formula & space group & case & expt. & theory & remark & formation energy [eV atom⁻¹] \\
\hline
orthorhombic barium silicide BaSi6 & Cmcm & - & - & r²SCAN+D3(BJ) & doubtful: it includes the strain energy of another functional's geometry & -0.10 \\
rhombohedral indium aluminum zinc oxide InAlZnO4 & R3m & - & - & DFT (PBEsol) & - & -2.13 \\
Cs2Te & Fdd2 & - & Cs2Te (Pnma): formation enthalpy -361.42 kJ/mol (solution calorimetry) & DFT (PBE) & doubtful: it includes the strain energy of another functional's geometry & -0.96 \\
Mo6Co8Ni8Ge7 & Fm-3m & - & - & DFT (PBE) & - & -0.12 \\
tetragonal Mn2PtNi9 intermetallic & P4/mmm & - & - & DFT (PBEsol) & - & -0.07 \\
rhombohedral potassium copper manganese fluoride K2CuMn3F12 & R-3m & - & - & PBE+U & - & -2.73 \\
Al4P3N & P-43m & - & - & DFT (PBE) & - & -0.67 \\
SiGe & P63/mmc & - & - & DFT (r2SCAN) & - & 0.48 \\
SrCaPt6O8 & Pm-3 & - & - & DFT (PBEsol) & - & -1.15 \\
Pt4Co2Ge3 & Amm2 & - & - & PET-OMat-S (machine-learned potential) & - & -0.27 \\
orthorhombic ordered BeSn0.5Si0.5N2 & Aem2 & - & - & DFT (LDA) & - & -0.98 \\
AgNaO & P4/nmm & - & - & DFT (PBEsol) & - & -0.50 \\
hexagonal CdS & - & - & formation enthalpy -161.9 kJ/mol (greenockite, 298.15 K) & DFT (PBE) & - & -0.64 \\
trigonal RuCu9Al2 intermetallic & P-3m1 & - & - & r²SCAN+rVV10 & doubtful: it includes the strain energy of another functional's geometry & -0.01 \\
PbHg2SnO5 & P3m1 & - & - & PBE+D3(BJ) & - & -0.73 \\
rhombohedral scandium yttrium gallium nitride Sc3YGaN5 & R3m & - & - & RPBE & doubtful: it includes the strain energy of another functional's geometry & -1.26 \\
rock-salt GeS & - & - & GeS (orthorhombic, Pnma): formation enthalpy -69 kJ/mol, or -0.358 eV/atom & DFT (PBE) & - & -0.25 \\
Ga4Al4N3As5 & Pm & - & - & RPBE & doubtful: it includes the strain energy of another functional's geometry & -0.29 \\
trigonal tin carbide Sn6C & P-31c & - & - & DFT (PBEsol) & doubtful: it includes the strain energy of another functional's geometry & 0.43 \\
cubic tin zirconium oxide SnZrO3 & Pm-3m & relaxed from Pm-3m & - & DFT (PBEsol) & - & -2.39 \\
monoclinic bismuth gallium oxide BiGaO3 & C2/m & - & - & MACE-MPA-0 (machine-learned potential) & - & -1.66 \\
monoclinic PtPdGeSi & Pm & - & - & rev-vdW-DF2 & doubtful: it includes the strain energy of another functional's geometry & -0.50 \\
PbNbCSn & P3m1 & - & - & PET-MAD-S 1.6 (machine-learned potential) & doubtful: it includes the strain energy of another functional's geometry & 0.28 \\
cubic PbCaTiSnO6 & F-43m & - & - & vdW-DF-C09 & - & -2.45 \\